Crystal  Symmetry  System  Method  Remark  E_bind for the most energetically favourable geometry found (positive if bound) [eV]
cubic Cu  Fm-3m, cubic  substitutional-interstitial Ti-B pair (Ti on the Cu site), 108 atoms in the defect-free supercell  DFT (r2SCAN)  not checked against measurements; the lone B has another site of nearly the same energy  0.267